Relaxed structures from a DFT study of interstitial H near the interface of HfO2/SiO2 on Si0.75Ge0.25(001) strained to Si

They can include metastable forms and reference structures, such as a clean host or a free molecule. Learned potentials proposed many of the starting structures, and made any amorphous part.

A periodic cell (Ge22H5Hf33O130Si100, charge +1), relaxed in r2SCAN:
290
Lattice="10.8885 0 0 0 10.8885 0 1.0626 -0.3853 38.1647" pbc="T T T"
O 2.834 2.781 0.09
O 8.297 8.144 0.117
Si 4.042 3.875 0.211
Si 9.483 9.256 0.19
Si 4.069 9.392 0.248
Si 1.641 1.707 0.308
Si 1.988 7.041 0.289
Si 7.166 7.026 0.382
Si 6.746 1.007 0.567
Si 9.897 4.34 0.66
H 5.666 10.866 0.685
Ge 2.842 0.046 1.545
Si 0.236 8.125 1.496
Si 5.63 2.769 1.605
Si 3.074 5.507 1.634
Ge 5.563 8.183 1.637
Si 8.486 10.86 1.658
Ge 0.112 2.67 1.775
Ge 8.243 5.463 1.775
Si 4.254 1.389 2.966
Ge 1.579 4.227 3.018
Si 9.809 6.846 3.02
Si 1.507 9.52 2.956
Ge 7.014 9.546 3.03
Si 6.929 4.033 3.105
Si 4.322 6.802 3.113
Si 9.678 1.307 3.151
Si 0.219 -0.035 4.427
Si 5.592 0.032 4.372
Ge 2.906 2.71 4.407
Si 0.178 5.491 4.44
Ge 8.377 8.141 4.437
Si 2.893 8.198 4.37
Si 8.321 2.708 4.456
Si 5.653 5.448 4.477
Si 1.535 1.348 5.813
Si 6.945 1.352 5.765
Si 4.25 4.115 5.784
Si 9.715 4.088 5.797
Si 1.55 6.852 5.757
Si 4.264 9.542 5.772
Si 9.736 9.541 5.793
Si 7.011 6.784 5.852
Si 2.935 0.028 7.167
Ge 8.336 0.003 7.154
Ge 5.584 2.708 7.153
Si 11.07 2.722 7.177
Si 8.387 5.45 7.197
Ge 2.893 5.482 7.164
Ge 11.053 8.146 7.174
Si 5.63 8.18 7.169
Si 9.71 1.368 8.549
Si 1.528 4.099 8.549
Si 4.259 1.362 8.588
Ge 6.972 4.102 8.56
Si 4.293 6.817 8.558
Si 9.702 6.797 8.603
Si 6.986 9.521 8.564
Ge 1.55 9.557 8.556
Si 5.665 0.018 9.931
Si 11.013 -0.008 9.921
Si 2.925 2.787 9.909
Si 11.076 5.443 9.949
Ge 8.331 2.686 9.972
Si 5.608 5.461 9.955
Ge 2.94 8.167 9.97
Si 8.338 8.175 9.951
Si 1.529 1.389 11.14
Si 9.679 4.112 11.291
Si 1.537 6.797 11.335
Si 6.962 6.822 11.298
Si 4.351 9.557 11.296
Si 6.971 1.328 11.407
Si 4.285 4.105 11.367
Si 9.671 9.534 11.362
Ge 2.936 0.101 12.517
Ge 11.03 2.65 12.551
Si 2.953 5.525 12.711
Ge 8.31 5.467 12.706
Si 11.073 8.171 12.689
Si 8.31 -0.037 12.809
Si 5.636 2.721 12.772
Ge 5.659 8.184 12.758
Ge 1.538 4.063 13.89
Si 1.623 9.587 13.881
Si 4.263 1.322 14.087
Si 9.743 1.308 14.071
Si 9.722 6.841 14.087
Si 6.96 4.09 14.172
Si 4.212 6.902 14.193
Ge 7.01 9.513 14.363
Si 2.616 2.495 15.24
Si 10.897 5.203 15.242
Si 0.521 0.165 15.308
Si 8.689 2.954 15.333
Si 3.232 8.759 15.362
Si 5.029 10.408 15.412
Si 5.813 5.748 15.458
Si 8.232 7.822 15.638
O 1.543 1.367 15.741
O 9.795 4.091 15.798
O 7.043 6.737 15.882
H 0.785 5.813 16.341
O 3.047 3.303 16.576
O 8.162 2.174 16.666
O 11.163 10.231 16.708
H 5.27 -0.046 16.818
O 2.446 8.636 16.825
O 5.084 5.411 16.874
O 8.878 8.063 17.128
Si 1.25 9.351 17.689
O 6.469 3.559 18.019
Si 2.58 3.37 18.126
Si 7.843 2.711 18.164
O 1.055 3.965 18.23
O 10.014 5.894 18.152
Si 5.3 4.648 18.278
Si 9.766 7.481 18.369
O 11.198 8.235 18.382
O 9.216 3.453 18.65
O 2.672 1.885 18.73
O 3.817 4.204 18.795
Si 10.49 4.478 18.81
O 1.94 10.255 18.836
O 7.413 1.507 19.125
O 5.938 5.57 19.446
Si 2.053 0.749 19.682
O 8.983 7.721 19.794
O 11.444 1.277 20.044
O 6.656 10.066 20.134
Si 7.517 0.543 20.407
O 10.718 4.731 20.378
O 9.116 0.26 20.576
O 2.919 0.562 21.027
Si 6.38 5.184 20.961
Si 10.376 1.03 21.206
O 7.825 4.526 21.226
Si 9.186 7.985 21.387
Hf 5.99 8.796 21.468
O 5.279 4.149 21.589
O 6.377 6.656 21.664
O 10.361 8.948 21.729
O 7.069 1.204 21.802
O 3.245 5.748 21.816
Hf 9.706 4.458 21.987
O 4.14 8.223 22.038
O 10.018 2.413 22.052
O 9.315 6.576 22.242
O 7.848 8.569 22.214
O 2.846 3.132 22.316
Si 3.883 4.356 22.344
O 1.541 7.688 22.301
O 11.026 0.273 22.487
Si 3.005 7.175 22.522
O 5.38 10.273 22.729
Hf 3.141 1.026 22.938
O 11.284 4.808 23.298
Hf 0.684 9.226 23.272
O 2.574 9.948 23.441
Hf 7.572 6.632 23.49
Hf 6.57 0.841 23.689
O 4.895 1.952 23.735
O 1.582 1.805 23.883
O 3.833 4.59 24.003
O 6.461 5.001 23.974
Hf 10.426 1.533 24.108
O 8.851 4.856 24.104
O 8.4 1.975 24.16
O 3.336 7.197 24.198
O 5.87 7.608 24.195
Hf 1.837 3.82 24.323
Hf 4.428 9.185 24.276
O 11.453 7.821 24.809
Hf 10.423 6.025 24.883
O 8.722 7.445 24.943
O 10.63 10.595 24.884
O 6.212 10.137 25.043
Hf 5.029 5.915 25.136
O 3.708 0.329 25.208
Hf 7.494 3.599 25.163
O 10.992 3.066 25.41
O 1.371 5.472 25.618
O 6.572 1.663 25.699
Hf 4.533 2.194 25.868
O 2.707 3.004 26.052
O 5.579 4.005 26.087
Hf 2.146 7.31 26.157
O 3.707 8.763 26.179
O 6.691 6.267 26.479
O 3.75 6.016 26.661
O 8.598 9.759 26.673
O 9.785 5.987 26.762
Hf 6.815 -0.254 26.904
Hf 8.291 7.577 26.935
Hf 10.517 10.412 26.933
O 1.449 0.769 27.006
O 1.273 9.112 27.018
Hf 3.015 10.467 27.049
O 7.987 3.749 27.057
O 9.918 1.444 27.181
Hf 0.933 2.709 27.304
O 4.678 0.888 27.505
O 6.49 8.81 27.712
Hf 6.5 4.91 28.042
O 1.926 6.889 28.219
O 9.967 7.934 28.174
O 7.255 1.122 28.342
O 10.379 3.905 28.361
Hf 8.866 2.485 28.517
O 2.232 3.784 28.473
O 4.894 3.665 28.616
Hf 3.37 5.465 28.639
O 8.021 6.154 28.705
Hf 9.953 5.849 28.895
O 5.213 6.387 29.001
O 2.772 9.7 29.01
O 10.615 10.323 29.023
Hf 0.831 8.504 29.122
Hf 5.585 1.866 29.349
O 0.919 1.865 29.503
Hf 5.756 8.324 29.539
O 7.289 3.46 29.551
O 5.392 10.477 29.81
O 3.718 1.499 30.054
O 11.057 6.936 30.274
O 9.268 1.868 30.416
Hf 2.351 2.966 30.352
O 2.89 5.114 30.532
O 7.373 8.188 30.52
Hf 10.893 0.486 30.721
Hf 3.586 10.353 30.666
O 9.538 4.64 30.932
O 0.94 9.358 31.031
O 4.404 8.471 31.057
O 5.853 2.477 31.393
Hf 7.922 3.243 31.523
O 1.942 0.855 31.752
O 1.064 3.683 31.828
Si 10.586 4.496 32.143
Si 7.71 8.411 32.082
O 3.516 3.387 32.217
O 7.064 4.923 32.215
Hf 11.166 7.868 32.278
O 9.887 0.08 32.42
O 2.399 7.215 32.418
O 9.174 7.864 32.36
O 7.454 9.965 32.435
Hf 2.523 5.187 32.599
Si 4.834 2.592 32.663
O 7.832 1.724 32.787
O 11.243 5.82 32.784
O 6.512 7.594 32.92
O 3.2 9.84 32.871
Si 8.411 0.249 33.048
Si 2.736 0.48 33.141
O 4.248 1.123 33.063
O 4.731 5.947 33.1
Hf 4.058 7.959 33.108
Si 6.381 5.938 33.232
O 9.802 3.603 33.285
O 5.443 3.304 34.005
O 11.214 8.7 34.092
O 1.892 0.815 34.446
O 2.442 5.175 34.573
O 7.213 5.811 34.64
O 8.26 0.056 34.671
Si 9.988 3.431 34.929
O 3.427 7.601 34.98
O 8.79 2.496 35.438
O 11.498 2.891 35.364
O 9.276 7.442 35.409
O 3.49 2.526 35.513
Si 5.117 2.787 35.525
O 9.642 4.884 35.545
Si 10.776 8.113 35.513
Si 1.958 1.948 35.604
Si 8.488 6.044 35.622
Si 2.457 6.431 35.582
Si 7.814 1.224 35.688
O 6.2 1.56 35.696
O 11.84 6.958 35.907
O 5.444 3.789 36.782
O 10.825 9.192 36.771
O 1.889 1.202 37.051
O 2.883 5.848 37.054
O 7.822 6.001 37.114
H 5.705 9.487 37.132
O 8.19 0.722 37.165
H 11.702 4.661 37.752
O 3.973 7.922 38.023

A periodic cell (Ge22H5Hf33O130Si100, net moment 1 μB), relaxed in HSE06:
290
Lattice="10.8885 0 0 0 10.8885 0 1.0626 -0.3853 38.1647" pbc="T T T"
O 2.842 2.743 0.086
O 8.286 8.14 0.129
Si 4.025 3.854 0.233
Si 9.469 9.248 0.215
Si 1.605 1.72 0.343
Si 1.969 7.037 0.319
Si 4.056 9.385 0.283
Si 9.621 4.082 0.384
Si 7.18 6.995 0.418
Si 6.737 1.01 0.585
H 5.66 10.864 0.703
Si 0.223 8.12 1.52
Ge 2.828 0.05 1.565
Si 5.628 2.771 1.627
Ge 5.568 8.175 1.649
Si 8.489 -0.018 1.666
Si 3.05 5.487 1.652
Ge 0.085 2.764 1.757
Ge 8.307 5.434 1.753
Si 4.256 1.385 2.982
Ge 1.573 4.187 3.033
Si 9.796 6.814 3.013
Si 1.503 9.515 2.972
Ge 7.025 9.543 3.035
Si 9.713 1.327 3.125
Si 6.945 4.058 3.093
Si 4.319 6.79 3.114
Si 0.22 -0.026 4.427
Si 5.603 0.029 4.374
Ge 2.919 2.723 4.419
Si 8.331 2.708 4.433
Si 0.193 5.492 4.439
Ge 8.397 8.135 4.431
Si 2.896 8.191 4.372
Si 5.66 5.445 4.478
Si 1.547 1.349 5.812
Si 6.961 1.358 5.753
Si 4.271 4.107 5.791
Si 9.722 4.087 5.785
Si 1.555 6.846 5.756
Si 7.019 6.789 5.845
Si 4.27 9.539 5.768
Si 9.741 9.543 5.785
Ge 8.345 0.009 7.145
Si 2.944 0.029 7.161
Ge 5.607 2.711 7.151
Si 11.077 2.723 7.167
Ge 2.905 5.481 7.158
Si 8.397 5.45 7.186
Si 5.639 8.18 7.164
Ge 11.065 8.152 7.168
Si 9.721 1.369 8.539
Si 1.536 4.099 8.539
Si 4.274 1.362 8.578
Ge 6.992 4.102 8.556
Si 4.304 6.816 8.551
Si 9.713 6.797 8.592
Si 6.995 9.525 8.554
Ge 1.563 9.558 8.551
Si 5.676 0.019 9.922
Si 11.024 -0.005 9.909
Si 2.935 2.788 9.894
Si 11.088 5.444 9.938
Si 5.62 5.461 9.943
Si 8.348 8.178 9.936
Ge 8.347 2.689 9.967
Ge 2.954 8.168 9.964
Si 1.54 1.391 11.124
Si 9.696 4.114 11.281
Si 1.548 6.797 11.325
Si 6.972 6.825 11.279
Si 9.682 9.536 11.346
Si 4.366 9.558 11.287
Si 6.982 1.328 11.396
Si 4.295 4.106 11.351
Ge 2.948 0.105 12.5
Ge 11.046 2.653 12.539
Si 2.969 5.53 12.697
Ge 8.322 5.474 12.684
Ge 5.675 8.184 12.745
Si 11.082 8.173 12.673
Si 8.323 -0.035 12.792
Si 5.644 2.723 12.755
Ge 1.554 4.068 13.876
Si 1.634 9.588 13.862
Si 4.274 1.325 14.071
Si 9.754 1.31 14.056
Si 6.971 4.097 14.144
Si 9.729 6.846 14.07
Si 4.228 6.904 14.181
Ge 7.025 9.513 14.346
Si 2.626 2.495 15.224
Si 10.899 5.203 15.216
Si 0.534 0.168 15.283
Si 8.692 2.961 15.305
Si 3.247 8.764 15.337
Si 5.834 5.749 15.441
Si 5.042 10.408 15.386
Si 8.242 7.824 15.624
O 1.552 1.369 15.718
O 9.795 4.094 15.77
O 7.056 6.74 15.876
H 0.769 5.806 16.331
O 8.154 2.196 16.646
O 3.045 3.29 16.573
O 11.183 10.241 16.69
H 5.277 -0.054 16.794
O 2.468 8.65 16.809
O 5.12 5.39 16.861
O 8.89 8.063 17.118
Si 1.27 9.362 17.663
Si 7.853 2.71 18.148
Si 2.579 3.377 18.115
O 6.462 3.533 18.056
O 1.06 3.979 18.23
O 10.036 5.911 18.164
Si 5.307 4.64 18.269
Si 9.785 7.498 18.356
O 11.214 8.251 18.362
O 9.216 3.471 18.627
O 2.659 1.903 18.744
O 3.817 4.212 18.777
Si 10.494 4.486 18.802
O 1.954 10.265 18.819
O 7.465 1.49 19.108
O 5.936 5.563 19.442
Si 2.048 0.75 19.673
O 9.015 7.745 19.788
O 11.432 1.252 20.042
O 6.653 10.072 20.128
Si 7.519 0.543 20.402
O 10.704 4.711 20.375
O 9.11 0.248 20.61
O 2.909 0.572 21.021
Si 6.368 5.184 20.959
Si 10.375 1.022 21.214
O 7.808 4.529 21.243
Si 9.187 7.982 21.384
Hf 5.985 8.793 21.451
O 5.262 4.162 21.591
O 6.363 6.656 21.658
O 7.051 1.21 21.787
O 3.232 5.761 21.828
O 10.346 8.941 21.776
Hf 9.697 4.456 21.985
O 4.142 8.227 22.036
O 10.02 2.406 22.055
O 9.304 6.568 22.227
O 7.839 8.553 22.196
O 2.839 3.147 22.327
O 1.547 7.707 22.309
Si 3.872 4.37 22.351
O 11.033 0.275 22.494
Si 3.006 7.19 22.529
O 5.404 10.255 22.732
Hf 3.123 1.036 22.93
O 11.263 4.801 23.307
Hf 0.689 9.235 23.29
O 2.586 9.959 23.441
Hf 7.564 6.632 23.483
Hf 6.566 0.846 23.678
O 4.878 1.934 23.729
O 1.573 1.819 23.878
O 3.827 4.601 24.006
O 6.457 5.008 23.983
Hf 10.425 1.542 24.109
O 8.841 4.862 24.103
O 8.394 1.981 24.158
O 3.338 7.211 24.201
O 5.868 7.606 24.203
Hf 1.831 3.829 24.334
Hf 4.434 9.193 24.284
O 11.45 7.827 24.819
Hf 10.412 6.031 24.885
O 8.715 7.436 24.94
O 10.631 10.611 24.892
O 6.21 10.153 25.049
Hf 5.029 5.916 25.148
O 3.702 0.329 25.226
Hf 7.485 3.605 25.171
O 10.994 3.062 25.418
O 1.364 5.483 25.611
O 6.561 1.675 25.681
Hf 4.525 2.185 25.863
O 2.702 3.005 26.05
O 5.572 4.006 26.089
Hf 2.145 7.314 26.167
O 3.698 8.771 26.182
O 6.686 6.267 26.487
O 3.742 6.023 26.665
O 8.6 9.762 26.678
O 9.779 5.995 26.763
Hf 6.818 -0.248 26.909
Hf 8.292 7.575 26.94
Hf 10.519 10.423 26.945
O 1.449 0.769 27.016
O 1.272 9.117 27.03
O 7.974 3.751 27.064
Hf 3.012 10.467 27.069
O 9.921 1.451 27.199
Hf 0.929 2.707 27.32
O 4.681 0.896 27.505
O 6.495 8.823 27.72
Hf 6.5 4.915 28.053
O 1.93 6.895 28.223
O 9.966 7.928 28.179
O 7.249 1.136 28.336
O 10.375 3.91 28.36
Hf 8.862 2.493 28.531
O 2.232 3.782 28.478
O 4.899 3.679 28.628
Hf 3.369 5.464 28.649
O 8.019 6.164 28.701
Hf 9.951 5.855 28.903
O 5.206 6.397 29.002
O 2.768 9.709 29.03
O 10.615 10.322 29.024
Hf 0.825 8.505 29.134
Hf 5.584 1.876 29.36
O 0.915 1.867 29.513
Hf 5.755 8.332 29.548
O 7.289 3.463 29.563
O 5.393 10.485 29.808
O 3.719 1.506 30.055
O 11.057 6.933 30.271
O 9.261 1.866 30.416
Hf 2.347 2.97 30.363
O 2.885 5.103 30.533
O 7.366 8.192 30.528
Hf 10.886 0.482 30.732
Hf 3.597 10.365 30.683
O 9.54 4.635 30.935
O 0.904 9.353 31.039
O 4.41 8.485 31.061
O 5.845 2.49 31.401
Hf 7.92 3.244 31.546
O 1.938 0.843 31.755
O 1.062 3.682 31.832
Si 10.583 4.488 32.148
Si 7.71 8.405 32.089
O 3.509 3.387 32.219
O 7.067 4.921 32.242
O 9.171 7.853 32.349
Hf 11.16 7.862 32.302
O 9.877 0.088 32.423
O 2.4 7.212 32.421
O 7.46 9.955 32.442
Hf 2.518 5.186 32.617
Si 4.824 2.592 32.672
O 7.819 1.709 32.775
O 11.244 5.812 32.778
O 6.514 7.591 32.922
O 3.201 9.838 32.863
O 4.24 1.115 33.035
Si 8.405 0.244 33.059
Si 2.731 0.473 33.148
O 4.736 5.955 33.105
Hf 4.056 7.954 33.125
O 9.792 3.59 33.273
Si 6.383 5.941 33.254
O 5.421 3.294 34.016
O 11.184 8.697 34.101
O 1.898 0.793 34.455
O 2.449 5.195 34.577
O 8.244 0.052 34.675
O 7.197 5.829 34.662
Si 9.979 3.414 34.93
O 3.427 7.606 34.981
O 11.493 2.867 35.315
O 8.78 2.476 35.414
O 9.271 7.43 35.415
O 3.477 2.512 35.5
Si 5.101 2.773 35.543
O 9.619 4.875 35.505
Si 10.762 8.112 35.534
Si 1.948 1.931 35.617
Si 8.48 6.039 35.645
Si 2.457 6.441 35.602
Si 7.8 1.216 35.699
O 6.189 1.55 35.68
O 11.839 6.965 35.889
O 5.43 3.765 36.796
O 10.816 9.179 36.789
O 1.88 1.201 37.058
O 2.871 5.865 37.066
O 7.834 5.988 37.132
O 8.158 0.721 37.173
H 5.69 9.48 37.166
H 11.557 4.529 37.675
O 3.968 7.91 38.056

A periodic cell (Ge22H5Hf33O130Si100, charge -1), relaxed in HSE06:
290
Lattice="10.8885 0 0 0 10.8885 0 1.0626 -0.3853 38.1647" pbc="T T T"
O 2.811 2.803 0.108
O 8.3 8.134 0.163
Si 9.465 9.257 0.242
Si 4.038 3.871 0.258
Si 2.023 7.072 0.292
Si 1.541 1.813 0.385
Si 7.501 1.791 0.53
Si 9.085 3.599 0.522
Si 7.093 7.074 0.471
Ge 2.801 0.078 1.49
Si 0.253 8.117 1.511
Ge 5.385 8.375 1.501
Si 5.673 2.763 1.629
Si 8.509 0.033 1.675
Ge 8.241 5.435 1.736
Si 3.128 5.556 1.661
Ge 10.912 2.829 1.804
Si 4.316 1.32 2.914
Si 1.565 9.496 2.945
Ge 7.001 9.522 2.938
Ge 1.599 4.237 2.996
Si 9.819 6.76 2.966
Si 4.458 6.846 3.086
Si 9.789 1.281 3.179
Si 6.931 4.071 3.152
Ge 2.957 2.708 4.328
Ge 8.431 8.15 4.344
Si 2.965 8.168 4.341
Si 5.651 -0.001 4.353
Si 8.367 2.691 4.431
Si 0.229 5.497 4.442
Si 0.299 10.82 4.449
Si 5.668 5.453 4.522
Si 6.984 1.346 5.741
Si 1.595 6.857 5.741
Si 1.611 1.353 5.789
Si 4.277 4.08 5.771
Si 9.756 4.081 5.775
Si 7.071 6.812 5.818
Si 4.306 9.534 5.754
Si 9.774 9.505 5.764
Ge 8.378 -0.012 7.119
Si 0.23 2.715 7.148
Ge 5.627 2.697 7.137
Ge 2.922 5.465 7.141
Si 2.991 0.03 7.152
Si 8.434 5.46 7.167
Ge 0.209 8.139 7.166
Si 5.678 8.179 7.151
Si 9.756 1.353 8.513
Si 1.562 4.09 8.536
Ge 7.018 4.104 8.528
Si 4.338 6.802 8.528
Si 7.03 9.519 8.547
Ge 1.596 9.559 8.536
Si 4.312 1.352 8.583
Si 9.75 6.785 8.592
Si 5.712 0.009 9.924
Si 11.054 -0.012 9.9
Ge 8.377 2.683 9.938
Si 2.965 2.779 9.89
Si 11.118 5.431 9.941
Si 5.649 5.453 9.93
Ge 2.986 8.159 9.945
Si 8.38 8.169 9.93
Si 1.567 1.383 11.121
Si 4.326 4.1 11.345
Si 9.721 4.099 11.273
Si 1.582 6.791 11.319
Si 7 6.816 11.27
Si 4.395 9.545 11.281
Si 9.714 9.529 11.341
Si 7.018 1.326 11.388
Ge 2.975 0.093 12.496
Ge 11.071 2.643 12.539
Si 5.674 2.715 12.748
Si 2.998 5.521 12.695
Ge 8.349 5.463 12.676
Ge 5.701 8.171 12.741
Si 11.111 8.163 12.669
Si 8.354 -0.042 12.788
Ge 1.58 4.06 13.877
Si 1.661 9.578 13.864
Si 4.301 1.318 14.067
Si 9.779 1.302 14.06
Si 6.998 4.09 14.141
Si 9.754 6.835 14.067
Si 4.255 6.894 14.185
Ge 7.052 9.504 14.339
Si 2.652 2.485 15.224
Si 10.922 5.192 15.217
Si 0.561 0.16 15.283
Si 8.716 2.955 15.308
Si 3.275 8.757 15.34
Si 5.863 5.739 15.442
Si 5.069 10.4 15.382
Si 8.267 7.815 15.622
O 1.582 1.357 15.727
O 9.819 4.085 15.783
O 7.081 6.731 15.89
H 0.784 5.796 16.338
O 3.064 3.273 16.584
O 8.169 2.198 16.655
O 11.208 10.236 16.697
H 5.304 -0.063 16.793
O 2.497 8.649 16.82
O 5.156 5.369 16.868
O 8.913 8.053 17.125
Si 1.294 9.357 17.666
Si 2.596 3.367 18.122
O 6.475 3.51 18.099
Si 7.873 2.698 18.159
O 1.078 3.971 18.247
O 10.056 5.906 18.187
Si 5.325 4.628 18.279
Si 9.808 7.495 18.362
O 11.238 8.246 18.37
O 9.232 3.464 18.644
O 2.671 1.9 18.769
O 3.832 4.207 18.785
Si 10.511 4.477 18.815
O 1.969 10.258 18.833
O 7.503 1.467 19.117
O 5.947 5.555 19.458
Si 2.059 0.741 19.688
O 9.039 7.746 19.799
O 11.44 1.236 20.061
O 6.661 10.064 20.149
Si 7.531 0.534 20.42
O 10.717 4.696 20.392
O 9.118 0.231 20.65
O 2.916 0.564 21.04
Si 6.377 5.174 20.973
Si 10.388 1.01 21.237
O 7.816 4.519 21.263
Si 9.199 7.973 21.397
Hf 5.993 8.783 21.469
O 5.268 4.155 21.608
O 6.37 6.646 21.675
O 7.053 1.207 21.8
O 3.239 5.754 21.847
O 10.353 8.932 21.807
Hf 9.708 4.447 22
O 4.148 8.219 22.05
O 10.032 2.395 22.076
O 9.312 6.558 22.238
O 7.848 8.541 22.208
O 2.846 3.14 22.347
O 1.554 7.699 22.332
Si 3.878 4.363 22.37
O 11.05 0.267 22.517
Si 3.014 7.184 22.55
O 5.415 10.244 22.752
Hf 3.128 1.027 22.949
O 11.27 4.792 23.327
Hf 0.698 9.227 23.316
Hf 7.574 6.622 23.498
O 2.596 9.949 23.462
Hf 6.574 0.84 23.694
O 4.883 1.923 23.747
O 1.582 1.812 23.899
O 3.834 4.594 24.024
O 6.465 4.999 24
Hf 10.433 1.533 24.132
O 8.849 4.854 24.121
O 8.401 1.972 24.175
O 3.348 7.206 24.221
O 5.877 7.598 24.219
Hf 4.443 9.188 24.307
Hf 1.839 3.821 24.357
O 11.457 7.818 24.842
Hf 10.418 6.022 24.909
O 10.636 10.601 24.914
O 8.721 7.427 24.957
O 6.218 10.148 25.068
O 3.709 0.319 25.247
Hf 7.491 3.597 25.193
Hf 5.038 5.908 25.167
O 11 3.052 25.438
O 1.371 5.474 25.632
O 6.569 1.669 25.698
Hf 4.531 2.173 25.886
O 2.71 2.995 26.068
O 5.578 3.996 26.103
Hf 2.154 7.305 26.192
O 3.706 8.764 26.205
O 6.691 6.257 26.505
O 3.749 6.013 26.682
O 8.604 9.754 26.698
O 9.782 5.986 26.782
Hf 6.821 -0.255 26.933
O 1.455 0.758 27.032
Hf 8.297 7.567 26.962
Hf 10.523 10.414 26.974
O 7.979 3.743 27.085
O 1.28 9.108 27.053
Hf 3.016 10.456 27.098
O 9.924 1.442 27.223
Hf 0.933 2.695 27.345
O 4.692 0.883 27.523
O 6.495 8.817 27.741
Hf 6.508 4.907 28.077
O 1.946 6.891 28.244
O 9.971 7.922 28.195
O 7.256 1.13 28.358
O 10.382 3.902 28.373
O 2.238 3.77 28.493
Hf 8.869 2.486 28.564
O 4.907 3.67 28.641
Hf 3.377 5.452 28.672
O 8.02 6.166 28.718
Hf 9.952 5.843 28.931
O 5.213 6.387 29.021
O 10.618 10.314 29.047
O 2.77 9.711 29.059
Hf 0.829 8.495 29.16
Hf 5.591 1.869 29.388
O 0.916 1.854 29.527
O 7.296 3.457 29.586
Hf 5.755 8.328 29.575
O 5.402 10.484 29.835
O 3.721 1.5 30.066
O 11.066 6.918 30.281
O 9.268 1.861 30.444
Hf 2.346 2.958 30.383
O 2.89 5.086 30.548
O 7.366 8.197 30.551
Hf 3.606 10.362 30.716
Hf 10.889 0.47 30.765
O 9.538 4.645 30.915
O 4.405 8.479 31.077
O 0.891 9.342 31.062
O 5.843 2.489 31.418
Hf 7.923 3.234 31.588
O 1.936 0.83 31.776
O 1.048 3.673 31.833
Si 10.571 4.487 32.139
Si 7.706 8.388 32.118
O 3.498 3.368 32.236
O 7.065 4.912 32.265
Hf 11.157 7.853 32.338
O 9.871 0.081 32.449
O 2.393 7.197 32.432
O 9.168 7.828 32.359
O 7.464 9.933 32.49
Hf 2.511 5.172 32.641
Si 4.819 2.58 32.691
O 7.804 1.683 32.789
O 11.236 5.799 32.785
O 6.5 7.575 32.932
O 3.191 9.822 32.883
O 4.24 1.092 33.025
Si 8.403 0.229 33.104
O 4.724 5.938 33.113
Si 2.727 0.459 33.177
O 9.741 3.587 33.236
Hf 4.043 7.936 33.16
Si 6.372 5.926 33.281
O 5.421 3.284 34.025
O 11.175 8.693 34.119
O 1.901 0.786 34.481
O 2.429 5.164 34.589
O 8.252 0.048 34.719
O 7.168 5.835 34.692
Si 9.96 3.427 34.909
O 3.404 7.554 34.989
O 11.492 2.888 35.213
O 8.775 2.478 35.41
O 9.25 7.444 35.415
O 3.477 2.512 35.488
O 9.595 4.894 35.45
Si 1.934 1.962 35.617
Si 5.101 2.764 35.562
Si 2.426 6.399 35.633
Si 10.744 8.108 35.559
Si 7.798 1.217 35.742
O 6.187 1.537 35.674
Si 8.46 6.053 35.678
O 11.812 6.94 35.88
H 3.745 10.023 36.639
O 5.441 3.755 36.803
O 10.816 9.173 36.802
O 1.811 1.318 37.082
O 2.821 5.813 37.092
O 8.129 0.767 37.237
O 7.843 6.003 37.162
H 5.968 9.516 37.233
H 10.666 3.579 37.354
Si 4.577 9.413 37.731
O 3.995 7.896 37.867
